Computed values

PET-OMAD-S (machine-learned potential) gives WGe4C5 (space group R3m) a min. optical phonon freq. at Γ (imag. as negative) of 61.92 cm^-1.

GGA-PBEsol gives InAg2Sn4 (space group C2/m) a min. optical phonon freq. at Γ (imag. as negative) of 25.23 cm^-1.

SevenNet-0 (machine-learned potential) gives Zr2Ni4ZnAl (space group P-3m1) a min. optical phonon freq. at Γ (imag. as negative) of 83.78 cm^-1.

GGA-PBEsol gives BaAl4 (space group I4/mmm) (-1.5% biaxial strain in the (001) plane) a min. optical phonon freq. at Γ (imag. as negative) of 89.42 cm^-1.

rVV10 predicts that C6HI2N3O6 (space group C2) has a min. optical phonon freq. at Γ (imag. as negative) of 42.99 cm^-1.

GGA-PBEsol gives Mg3Sc2O6 (space group R3m) a min. optical phonon freq. at Γ (imag. as negative) of 78.58 cm^-1, an average electronic part of the relative permittivity of 3.703, a n∞ (orientational average) of 1.924 and a birefringence (ne − no) of -0.065.

GGA-PBEsol predicts that HfRuFeGe (space group F-43m) has a min. optical phonon freq. at Γ (imag. as negative) of 183.6 cm^-1, a reflectance at 589 nm of 51.99 %, an extinction coefficient at 589 nm of 2.759 and a n(193 nm) of 1.658.

SG4 predicts that B4NP2As (space group P3m1) has a min. optical phonon freq. at Γ (imag. as negative) of 93.74 cm^-1.

MACE-MPA-0 (machine-learned potential) gives PbHgS2 (space group C2/m) a min. optical phonon freq. at Γ (imag. as negative) of -132.6 cm^-1.

MACE-MPA-0 (machine-learned potential) predicts that ordered PdSi1.5Ge0.5 (space group Pn-3m) has a min. optical phonon freq. at Γ (imag. as negative) of -59.02 cm^-1.

PET-OMat-S (machine-learned potential) gives NiZr4N5 (space group I4/m) a min. optical phonon freq. at Γ (imag. as negative) of -144.1 cm^-1.

EAM (force field) gives Ti8Fe3Ag (space group P4/mmm) a min. optical phonon freq. at Γ (imag. as negative) of 58.24 cm^-1.

GGA-PBEsol gives Rh3Al3Si (space group R-3m) a min. optical phonon freq. at Γ (imag. as negative) of 58.22 cm^-1.

EAM (force field) predicts that NiCu6Al (space group P4/mmm) has a min. optical phonon freq. at Γ (imag. as negative) of 102.8 cm^-1.

DFT-LDA gives Sr2PdAl (space group R3m) a min. optical phonon freq. at Γ (imag. as negative) of 70.42 cm^-1.

SevenNet-l3i5 (machine-learned potential) gives TaNi7 (space group P-6m2) a min. optical phonon freq. at Γ (imag. as negative) of 95.01 cm^-1.

PET-OMat-S (machine-learned potential) gives PbGe3 (space group I-42d) a min. optical phonon freq. at Γ (imag. as negative) of 36.43 cm^-1.

MACE-MPA-0 (machine-learned potential) gives MgPtSn (space group F-43m) a min. optical phonon freq. at Γ (imag. as negative) of 130.7 cm^-1.

HSE predicts that MoCoSi (space group F-43m) has a min. optical phonon freq. at Γ (imag. as negative) of 247.1 cm^-1.

HSE predicts that Ni2PdCuIn2 (space group P-6m2) has a min. optical phonon freq. at Γ (imag. as negative) of -65.86 cm^-1.

optB88-vdW gives mercuric bromide (space group Cmc2_1) (at 4.5 GPa) a min. optical phonon freq. at Γ (imag. as negative) of 33.83 cm^-1.

SevenNet-0 (machine-learned potential) gives BaLaO6I (space group P312) a min. optical phonon freq. at Γ (imag. as negative) of 16.39 cm^-1.

MACE-MPA-0 (machine-learned potential) gives Cu4ReTe3Se (space group Cm) a min. optical phonon freq. at Γ (imag. as negative) of 43.90 cm^-1.

GGA-PBEsol gives Ni5GaP (space group P4/mmm) a min. optical phonon freq. at Γ (imag. as negative) of 146.2 cm^-1.

GGA-PBEsol gives Ba2PbS3 (space group P-3m1) a min. optical phonon freq. at Γ (imag. as negative) of 37.92 cm^-1.

SevenNet-0 (machine-learned potential) gives Pt2AgCu2In (space group P3m1) a min. optical phonon freq. at Γ (imag. as negative) of 45.05 cm^-1.

DFT-LDA gives SrRu2Pb2 (space group I4/mmm) a min. optical phonon freq. at Γ (imag. as negative) of -46.64 cm^-1.

vdW-DF2 gives TiIr2Ge (space group Fm-3m) a min. optical phonon freq. at Γ (imag. as negative) of -80.66 cm^-1.

GGA-PBEsol gives HgCdSTe (space group R3m) (+2% biaxial strain in the (0001) plane) a min. optical phonon freq. at Γ (imag. as negative) of 22.50 cm^-1.

PET-OMat-S+D3(BJ) (machine-learned potential) gives LiNbRuGe (space group F-43m) a min. optical phonon freq. at Γ (imag. as negative) of 201.4 cm^-1.

MACE-MPA-0 (machine-learned potential) predicts that NdCuIn3 (space group I4mm) has a min. optical phonon freq. at Γ (imag. as negative) of 46.98 cm^-1.

MACE-MPA-0 (machine-learned potential) predicts that Y3Sc2AlN6 (space group Pmm2) has a min. optical phonon freq. at Γ (imag. as negative) of -324.1 cm^-1.